Within HSEsol, AgSeO3 in P21/m, No. 11 is found to have a theoretical E_gap of 2.41 eV.
Within HSE06, In2SnGeAs2 in P1, No. 1 is found to have a theoretical E_gap of 0.00 eV.
Within DD-PBE0, BrI in Cmcm is found to have a theoretical E_gap of 1.43 eV.
Within rev-vdW-DF2, BS in P-3m1 is found to have a theoretical E_gap of 2.02 eV. Experimentally, BS (rhombohedral (r-BS), R-3m) has an optical gap of 3.1 eV (powder, absorption onset at 400 nm, p-type, UV-vis absorption).
Within BLYP, BeCu2BrCl3 in Cm, No. 8 (-2.4% biaxial (010) strain at constant perpendicular cell length) is found to have a theoretical E_gap of 2.12 eV.
Tl2CdZnF6 in P4/mmm (at 6 GPa) was studied in SCAN+rVV10, where its theoretical E_gap equals 3.85 eV.
Zr3C2 in R-3m was studied in PBEsol+SOC, where its theoretical E_gap equals 0.00 eV.
IrRu in Pmmn was studied in HSE06, where its theoretical E_gap equals 0.00 eV.